Computed values

Crystal  Theory  Remark  Result
PtS<sub>2</sub>(0001) (P-3m1) on a LaOBr(001) (P4/nmm) substrate  r2SCAN+rVV10  -  ideal work of separation (W<sub>sep</sub>) 0.24 J/m2; shortest nearest-neighbor distance across the interface 3.60 Å; interface dipole potential 0.12 eV
C2/m NbAs2(001) on Cmc21 HfGeTe4(010)  r2SCAN+rVV10  this method failed a lab check: work of separation  ideal work of separation (W<sub>sep</sub>) 1.20 J/m2